Crystal; Symmetry; System; Theory; Remark; Result
gamma-InSe; -; ε_biax = +1% in the (0001) plane; r2SCAN+rVV10; -; volume 29.8 Å³/atom
InGa3N3As; Amm2; -; MACE-MPA-0 (machine-learned potential); -; volume 15.3 Å³/atom
WMoN2; Pmm2; -; MACE-MPA-0 (machine-learned potential); -; compression modulus 439 GPa
InS; -; two-dimensional structure, under an in-plane biaxial strain of -1.5%; DFT-PBEsol; without LO-TO splitting; highest Γ-point phonon frequency 301 cm-1
Cu4In3AlO8; P2/m; at 2 GPa; DFT-r2SCAN; -; volume 12.6 Å³/atom
InGa2AlSe6; R3; -; DFT-PBE; -; volume 23.1 Å³/atom
In9Ga3Se6TeS5; P31m; -1% biaxial strain in the (0001) plane; PBE0@PBE; -; computed Eg^dir 2.159 eV
V2CO; P-6m2; -; BLYP; -; ⟨vF⟩ 2.089 10⁵ m/s